Si3N4, (0001) film, about 7 Å thick, with Sb for the outermost N
functional: HSE06@PBE
calculated smallest direct gap: 2.395 eV

Sb2Se3, neutral Se vacancy (site 2 of 3) in a sheet, 30-atom cell, Se-rich
functional: PBE
formation energy: 1.31 eV

SnSiO4 (space group I-4), Sb substituting for Si, 1 in 5
functional: r2SCAN
net spin moment of the cell: 1 μB
largest spin moment on one atom: 0.106 μB

NiB (space group Cmcm)
functional: PBEsol
density of states within about 0.2 eV of the Fermi level: 0.285 states/eV per atom
mean Fermi velocity: 4.568 10⁵ m/s

SnGe3Si2N8 (space group R3m, No. 160), neutral tin antisite on the silicon site (SnSi) (4-fold site), supercell size: 28 atoms, reference: pure elements
functional: PBEsol
formation energy: 2.30 eV

Rh2Ni3Al10 (space group P4/mmm, No. 123), neutral nickel antisite on the rhodium site (NiRh), supercell size: 30 atoms, reference: pure elements
functional: PW91
remark: doubtful: it includes the strain energy of another functional's geometry
formation energy: 0.81 eV

NiCuO4 (space group Imma), Ga substituting for Ni, 1 in 4
functional: PBEsol
net spin moment of the cell: 1.468 μB
largest spin moment on one atom: 0.140 μB

silver fluorosulfate (space group C2/m, No. 12), two-dimensional structure, 1L
functional: SevenNet-l3i5+D3(BJ) (machine-learned potential)
cleavage energy: 0.31 J/m²

Si3C2Ge (space group I-4m2)
functional: PBEsol
density of states within about 0.2 eV of the Fermi level: 0.198 states/eV per atom

germanium, (111) surface plane, 16.4 Å slab, dangling bonds saturated with H
functional: SevenNet-l3i5 (machine-learned potential)
surface energy relative to the bulk and H2 molecules: 0.347 J/m²

ordered Si0.3Ge0.7 (space group R3m, No. 160), neutral germanium antisite on the silicon site (GeSi) (site 3 of 3), 40-atom supercell, Si-rich conditions
functional: PBEsol
remark: doubtful
formation energy: -0.08 eV

ordered WSe1.5Te0.5 (space group P3m1, No. 156)
functional: PBE+D3(BJ)
calculated widest gap near the Fermi level: 0.744 eV
calculated gap between filled and empty levels: 0.744 eV

silicon, (110) surface plane, 5.8 Å slab, dangling bonds saturated with H
functional: HSE06@PBE
calculated band gap: 2.16 eV
experiment: bulk Si (adamantine, Fd-3m): band gap = 1.12 eV (300 K)

CuAl7 (space group Pmmm, No. 47), (110) surface plane, d_slab = 9.1 Å
functional: PBEsol
work function: 4.11 eV

MnNiTe2 (space group R-3m, No. 166), (11-20) surface plane, d_slab = 5.7 Å
functional: AM05
net magnetic moment: 0.89 μB per atom

CaHg (space group Cmmm), neutral Ca vacancy, under +1% of biaxial strain in the (110) plane, 32-atom cell, Hg-rich
functional: MACE-MPA-0 (machine-learned potential)
formation energy: 0.62 eV